Calculated properties

## rhombohedral Zn3Al2Te6 (#146), at 600 kelvin
r2SCAN+rVV10 results
ω at 50% κph accumulation: 28 1/cm
ω at 90% κph accumulation: 64 1/cm

## monoclinic bismuth iron oxide (BiFeO3) (#15), at 300 kelvin
r2SCAN+U results
ω at 50% κph accumulation: 50 1/cm
ω at 90% κph accumulation: 268 1/cm

## orthorhombic CaMnSiO4 (#62), at 600 kelvin
r2SCAN+U results
ω at 50% κph accumulation: 65 1/cm
ω at 90% κph accumulation: 273 1/cm

## InGaVF6 (P312), at 300 K
r2SCAN+U results
ω at 50% κph accumulation: 85 1/cm
ω at 90% κph accumulation: 261 1/cm

## orthorhombic YMoN3 (#40), at 300 kelvin
r2SCAN results
ω at 50% κph accumulation: 61 1/cm
ω at 90% κph accumulation: 209 1/cm

## tetragonal Zn3BeO4 (#121), at 300 kelvin
r2SCAN results
ω at 50% κph accumulation: 70 1/cm
ω at 90% κph accumulation: 148 1/cm

## monoclinic YBS3 (#14), at 300 kelvin
r2SCAN results
ω at 50% κph accumulation: 49 1/cm
ω at 90% κph accumulation: 128 1/cm

## fergusonite dysprosium orthoniobate, at 600 kelvin
r2SCAN results
ω at 50% κph accumulation: 72 1/cm
ω at 90% κph accumulation: 384 1/cm

## cubic HgCd7Te8 (#216), at 300 kelvin
r2SCAN+rVV10 results
ω at 50% κph accumulation: 27 1/cm
ω at 90% κph accumulation: 63 1/cm

## orthorhombic CrSiAsO (#26), at 600 kelvin
r2SCAN results
ω at 50% κph accumulation: 59 1/cm
ω at 90% κph accumulation: 186 1/cm

## monoclinic NiTi2O2(PO4)2 (#14), at 300 kelvin
r2SCAN+U results
ω at 50% κph accumulation: 75 1/cm
ω at 90% κph accumulation: 210 1/cm

## tetragonal Nb2Co2AlSb (#122), at 300 kelvin
r2SCAN results
ω at 50% κph accumulation: 83 1/cm
ω at 90% κph accumulation: 174 1/cm

## trigonal BaGeIrO6 (#149), at 300 kelvin
r2SCAN results
ω at 50% κph accumulation: 60 1/cm
ω at 90% κph accumulation: 162 1/cm

## BaZn(SeO4)2 (R-3), at 300 K
r2SCAN results
ω at 50% κph accumulation: 50 1/cm
ω at 90% κph accumulation: 157 1/cm

## orthorhombic MgZnS2 (#33), at 600 kelvin
r2SCAN results
ω at 50% κph accumulation: 46 1/cm
ω at 90% κph accumulation: 121 1/cm

## monoclinic ZnRuO4 (#13), at 600 kelvin
r2SCAN results
ω at 50% κph accumulation: 79 1/cm
ω at 90% κph accumulation: 278 1/cm

## Ba2SrCaSe4 (P2/m), at 300 K
r2SCAN+rVV10 results
ω at 50% κph accumulation: 46 1/cm
ω at 90% κph accumulation: 99 1/cm

## CrB-type manganese monoboride, at 600 kelvin
r2SCAN results
ω at 50% κph accumulation: 163 1/cm
ω at 90% κph accumulation: 244 1/cm

## Ca2Mg2GeSi (P4mm), at 300 K
r2SCAN results
ω at 50% κph accumulation: 75 1/cm
ω at 90% κph accumulation: 175 1/cm

## SnSi2O6 (C2/c), at 300 K
r2SCAN results
ω at 50% κph accumulation: 70 1/cm
ω at 90% κph accumulation: 229 1/cm

## monoclinic Nd2MgSnO6 (#14), at 300 kelvin
r2SCAN results
ω at 50% κph accumulation: 53 1/cm
ω at 90% κph accumulation: 136 1/cm

## rutile-type iron difluoride, at 300 kelvin
r2SCAN+U results
ω at 50% κph accumulation: 89 1/cm
ω at 90% κph accumulation: 200 1/cm

## CuPt3O8 (R-3m), at 300 K
r2SCAN+rVV10 results
ω at 50% κph accumulation: 71 1/cm
ω at 90% κph accumulation: 173 1/cm

## La4NiCo3O12 (P-1), at 300 K
r2SCAN+U results
ω at 50% κph accumulation: 58 1/cm
ω at 90% κph accumulation: 246 1/cm

## orthorhombic HgP2 (#33), at 600 kelvin
r2SCAN results
ω at 50% κph accumulation: 25 1/cm
ω at 90% κph accumulation: 145 1/cm

## rhombohedral CsDyS2 (#166), at 300 kelvin
r2SCAN+rVV10 results
ω at 50% κph accumulation: 49 1/cm
ω at 90% κph accumulation: 108 1/cm

## cubic Ca8N4S (#216), at 300 kelvin
r2SCAN results
ω at 50% κph accumulation: 54 1/cm
ω at 90% κph accumulation: 131 1/cm

## trigonal Ca2Al2Se5 (#164), at 600 kelvin
r2SCAN+rVV10 results
ω at 50% κph accumulation: 60 1/cm
ω at 90% κph accumulation: 116 1/cm

## orthorhombic Mg2ZnF6 (#58), at 300 kelvin
r2SCAN results
ω at 50% κph accumulation: 67 1/cm
ω at 90% κph accumulation: 219 1/cm

## trigonal AgPd2S3 (#164), at 600 kelvin
r2SCAN results
ω at 50% κph accumulation: 42 1/cm
ω at 90% κph accumulation: 251 1/cm

## Sr2NbN3 (C2/c), at 600 K
r2SCAN results
ω at 50% κph accumulation: 51 1/cm
ω at 90% κph accumulation: 293 1/cm

## SrMnRhO6 (P312), at 600 K
r2SCAN results
ω at 50% κph accumulation: 75 1/cm
ω at 90% κph accumulation: 293 1/cm